gas-phase reaction FeCpI(CO)2 → FeCp(CO)2 + I
functional: PBE0-D3(BJ)
d(Fe-I) to the leaving ligand in the reactant: 2.588 Å
total Wiberg-Mayer bond order to the leaving ligand: 0.56
relaxed force constant of the cleaved bond, before cleavage: 130 N/m
q_Bader(LG), reactant (LG = leaving group): -0.41 e
electronic dissociation energy to frozen fragments: 234 kJ/mol